DFT results

## scission of surface-bound Co(CH2CHCH2)(CO) into surface-bound Co(CO) and CH2CHCH2 on Co(0001)
rev-vdW-DF2 results
remark: this method missed its lab check; DFT didn't follow the whole path
activation barrier from the adsorbed reactant: 0.52 eV

## decomposition of CH3CHCH* into CH3CCH* and H* over the Mo/Si-terminated (110) facet of MoSi2 in its tetragonal phase
optB88-vdW//rev-vdW-DF2 results
remark: the same calculation in rev-vdW-DF2 missed its lab check
activation barrier from the adsorbed reactant: 0.33 eV

## the reaction Mo((CH3)3CN)2(N(CH3)2)2* → Mo(CH3C(CH2)(CH3)N)((CH3)3CN)(N(CH3)2)2* + H* on Mo(110) precovered with 14.3 Zn per nm², 1.75 nm² cell
optB88-vdW//rev-vdW-DF2 results
remark: the same calculation in rev-vdW-DF2 missed its lab check on clean surfaces' barriers
activation barrier from the adsorbed reactant: 1.93 eV
energy of the transition state relative to the gas-phase reactant: 0.50 eV

## acac* → CH3C(O)CC(CH3)O* + H* on the Ir(211) surface, acac: acetylacetonate
optB88-vdW//rev-vdW-DF2 results
remark: the same calculation in rev-vdW-DF2 missed its lab check
activation barrier from the adsorbed reactant: 0.57 eV

## CH2C(a) → CH2(a) + C(a) on the ruthenium (10-15) surface
rev-vdW-DF2 results
remark: this method missed its lab check
activation barrier from the adsorbed reactant: 1.29 eV

## loss of one I atom from adsorbed SiCl2I to the surface, forming SiCl2* and I*, on Si-terminated WSi2(112) in the tetragonal phase
rev-vdW-DF2 results
remark: this method missed its lab check; the saddle has no imaginary mode on a rigid slab; the surface itself rearranges
activation barrier from the adsorbed reactant: 0.10 eV

## reaction AlH(Me-amd)* → Al(Me-amd)* + H* on Al/Ir-terminated IrAl(110), Me-amd: N,N'-dimethylacetamidinate
optB88-vdW//rev-vdW-DF2 results
remark: the same calculation in rev-vdW-DF2 missed its lab check; a bond is so stretched that an adsorbate may be little more than its pieces
activation barrier from the adsorbed reactant: 0.22 eV

## dissociation of adsorbed I2 into 2 I adatoms on the Si-terminated NbSi2(10-12) surface
rev-vdW-DF2 results
remark: this method missed its lab check; the saddle is mainly another motion than the bond's breaking
activation barrier from the adsorbed reactant: 0.03 eV
energy of the transition state relative to the gas-phase reactant: -0.71 eV

## transfer of one CH3CH(CH2)CH3 ligand from adsorbed Al(CH3CH(CH2)CH3)2 to the Al/Rh-terminated RhAl(110) surface to leave adsorbed Al(CH3CH(CH2)CH3)
RPBE//rev-vdW-DF2 results
activation barrier from the adsorbed reactant: 0.30 eV

## the reaction RhCl(CO)2* → Rh(CO)2* + Cl* on Rh(111) precovered with 6.0 NH per nm², 1.01 nm² cell
optB88-vdW//rev-vdW-DF2 results
remark: the same calculation in rev-vdW-DF2 missed its lab check on clean surfaces' barriers; the layer rearranges into a higher form than its reference, and a lower one may exist; the barrier may be too high, as the path starts above the reactants' lowest state; the saddle has no imaginary mode on a rigid slab
activation barrier from the adsorbed reactant: 0.63 eV

## reaction Ti(N(CH3)2)3(Cp)* → Ti(cyclo[CCHCHCHCH])(N(CH3)2)3* + H* on N/Ti-terminated TiN(100)
optB88-vdW//rev-vdW-DF2 results
remark: the same calculation in rev-vdW-DF2 missed its lab check
activation barrier from the adsorbed reactant: 0.78 eV
energy of the transition state relative to the gas-phase reactant: -0.36 eV

## *Hf(CH2) → *Hf + *CH2 on HfN(100), Hf/N-terminated
optB88-vdW//rev-vdW-DF2 results
remark: the same calculation in rev-vdW-DF2 missed its lab check; the program warned about an electronic state
activation barrier from the adsorbed reactant: 1.92 eV